Calculated properties

Within OFR2, Ni4CuAuAl10 (C2) is found to have a density of electronic states g(E) within roughly 0.4 eV on either side of the Fermi level of 0.307 states/eV per atom.